Si0.5Ge0.5(100)-(2×1), with one H on each dimer atom, In atom (in C2H6In; bonded to 2 C, and to Si of the surface) of the adsorbed product of the step Si-H* + InMe3 → Si-InMe2* + CH4, coverage 0.82 per nm² | HSE06 ΔSCF on r2SCAN+rVV10 geometries (remark: its lab check passed, but had no case like this; one random arrangement of the alloy; its calibration, in a metal, may not carry over; the product may have lower forms) | core-level In 3d5/2 binding energy (from the vacuum level of the adsorbate-free surface, calibrated to one measured line): 449.17 eV
surface-fluorinated bixbyite In2O3(111) (3.4 F_br/nm²), surface In atom (bonded to 4 O, and to 2 F of the adsorbate; 1.1 Å below the adsorbate-free surface's top heavy atom; one of 2 alike) beside reacted MoF6 (split into F5MoO (with O from the slab, on In) and F (on In)), coverage 0.56 per nm² | r2SCAN ΔSCF on r2SCAN+rVV10 geometries (remark: its lab check passed, but had no case like this; its calibration, in a metal, may not carry over; other products may be lower) | core-level In 3d5/2 binding energy (from the vacuum level of the adsorbate-free surface, calibrated to one measured line): 450.20 eV
bare InAs(110), surface In atom (bonded to 3 As, and to Cl of the adsorbate; 0.3 Å below the adsorbate-free surface's top heavy atom) beside the adsorbed product of the step HfCl4 → HfCl3* + Cl*, coverage 0.64 per nm² | HSE06 ΔSCF on r2SCAN+rVV10 geometries (remark: its lab check passed, but had no case like this; its calibration, in a metal, may not carry over; the product may have lower forms) | core-level In 3d5/2 binding energy (from the vacuum level of the adsorbate-free surface, calibrated to one measured line): 449.08 eV
bare (110) face of InP, surface In atom (bonded to 3 P, and to C of the adsorbate; level with the adsorbate-free surface's top heavy atom) beside the adsorbed product of the step ZnEt2 → ZnEt* + Et*, coverage 0.68 per nm² | HSE06 ΔSCF on r2SCAN+rVV10 geometries (remark: its lab check passed, but had no case like this; its calibration, in a metal, may not carry over; the product may have lower forms) | core-level In 3d5/2 binding energy (from the vacuum level of the adsorbate-free surface, calibrated to one measured line): 448.85 eV
zinc-blende ZnS(110) with one H2S per outermost Zn, two thirds intact and one third as SH + H, In atom (in C2H6In; bonded to 2 C, and to 2 S of the surface) of the adsorbed product of the step S-H* + InMe3 → S-InMe2* + CH4, coverage 0.82 per nm² | PBEsol ΔSCF on r2SCAN+rVV10 geometries (remark: its lab check passed, but had no case like this; the surface is metastable, as it has a lower form; its calibration, in a metal, may not carry over; the product may have lower forms) | core-level In 3d5/2 binding energy (from the vacuum level of the adsorbate-free surface, calibrated to one measured line): 449.35 eV